First-principles data

Task: estimate the r2SCAN result for CsAgF3 [I4/mcm] (+0.8% biaxial strain in the (001) plane).
Answer: density of electronic states g(E) within roughly 0.2 eV on either side of the Fermi level 0.223 states/eV per atom, strain energy per atom 0.057 meV atom⁻¹ and average in-plane stress (tensile positive) 0.402 GPa

Q: What does PBEsol give for rhombohedral AlBiFe₂O₆ [R3, rhombohedral]?
A: The heat of formation is -1.67 eV/atom.

Task: estimate the LDA result for orthorhombic ZrMoGeSi₃ [Amm2, orthorhombic].
Answer: density of electronic states g(E) within roughly 0.2 eV on either side of the Fermi level 0.403 states/eV per atom

Task: estimate the r2SCAN result for orthorhombic ScPb₂NbO₆ [Pmm2, orthorhombic] (uniaxial strain ε = +0.5% along [010]).
Answer: atomic volume 13.9 Å3/atom

Task: estimate the r2SCAN+rVV10 result for 1T-HfSe₂ (-1% (0001) biaxial strain).
Answer: strain energy per atom 2.523 meV atom⁻¹ and average in-plane stress (tensile positive) -1.557 GPa

Q: What does r2SCAN give for Cd2SnMgO4 [P4mm] (at 5 GPa)?
A: The calculated direct gap Eg,dir is 1.456 eV.

Q: What does PBEsol give for cubic Al [Fm3̄m, cubic] (-3.6% (110) biaxial strain)?
A: The DOS at EF is 0.384 states/eV per atom, the mean magnitude of the group velocity on the Fermi surface is 14.71 10⁵ m/s and the average in-plane stress (tensile positive) is -5.020 GPa.

Task: estimate the MACE-MPA-0 (machine-learned potential) result for monoclinic CaBiO₃ [P2₁/c, monoclinic].
Answer: atomic volume 14.9 Å3/atom

Task: estimate the PBE+U result for Eu6Ag23P [Fm-3m].
Answer: heat of formation -0.24 eV/atom

Task: estimate the SevenNet-l3i5 (machine-learned potential) result for PbTiO2Te [P4mm].
Answer: atomic volume 20.1 Å3/atom

Q: What does WC give for Nb3WO8 [C2/m] (-2.25% biaxial strain in the (001) plane)?
A: The density of electronic states g(E) within roughly 0.4 eV on either side of the Fermi level is 0.420 states/eV per atom.

Q: What does PBEsol give for cubic CoZnCr₄O₈ [F4̄3m, cubic]?
A: The maximum atom-resolved spin moment is 2.850 μ_B.

Q: What does r2SCAN give for trigonal MoSSe [P3m1, trigonal] (remark: doubtful: it includes the strain energy of another functional's geometry)?
A: The ΔE relative to the P6̄m2 configuration is -2.340 meV atom⁻¹.

Q: What does PBEsol give for rhombohedral Hg₂SeTe [R3m, rhombohedral]?
A: The ρ is 7.942 g/cc, the mean NN distance is 2.716 Å, the lattice parameter along the a axis is 4.480 Å, the c-axis length is 87.72 Å and the mean Hg-site bond distance (CN = 4) is 2.745 Å.

Q: What does HSE06@PBE give for rhombohedral InAlSb₂ [R3m, rhombohedral]?
A: The calculated direct gap Eg,dir is 1.064 eV.

Task: estimate the PBEsol result for cubic Ca₂FeH₆ [Fm3̄m, cubic] (with the lattice vectors of Ca₂OsH₆).
Answer: isotropic shear modulus μ (Hill approximation) 37.69 GPa, isotropic Young's modulus in the Voigt–Reuss–Hill (VRH) scheme 87.58 GPa, second-order elastic constant C11 110.5 GPa, second-order elastic constant C12 9.51 GPa and second-order elastic constant C44 30.95 GPa

Task: estimate the PBEsol result for CsKBr2 [P-3m1] (-0.75% biaxial strain in the (0001) plane).
Answer: ε(0) 5.7

Q: What does LDA give for orthorhombic Cd₂ZnSeTe₂ [Imm2, orthorhombic] (+1% (100) biaxial strain)?
A: The electron effective mass is 0.05 mₑ.

Task: estimate the SevenNet-l3i5+D3(BJ) (machine-learned potential) result for a 2D sheet of Ga₂TeSe (uniaxially strained in-plane by -1%, normal to a shortest lattice vector).
Answer: frequency of the lowest Γ-point optical mode (negative values denote imaginary frequencies) 35.45 1/cm

Q: What does PBEsol give for tetragonal SnSrTi₂O₆ [P4/mmm, tetragonal]?
A: The atomic volume is 11.9 Å3/atom.

Q: What does rSCAN give for Pb2ZrTiO6 [P4/mmm]?
A: The calculated band gap is 1.98 eV.

Task: estimate the PBEsol result for C40 MoSi₂.
Answer: heat of formation -0.58 eV/atom
Experimentally, MoSi2 (I4/mmm) has a formation enthalpy of -131.4 kJ/mol (298 K).

Q: What does SevenNet-l3i5 (machine-learned potential) give for CoCu2Al [Cmmm]?
A: The isotropic shear modulus μ (Hill approximation) is 54.41 GPa, the isotropic Young's modulus in the Voigt–Reuss–Hill (VRH) scheme is 146.8 GPa, the Poisson's ratio (Hill) is 0.349, the longitudinal sound velocity vl (polycrystalline) is 5.699 km s⁻¹, the aggregate shear-wave velocity VS is 2.744 km s⁻¹ and the Debye characteristic temperature from elastic data is 398.5 K.

Task: estimate the TPSS result for orthorhombic GaAlNP [Pmm2, orthorhombic] (uniaxial strain ε = +1% along [100]).
Answer: DOS at EF 0.018 states/eV per atom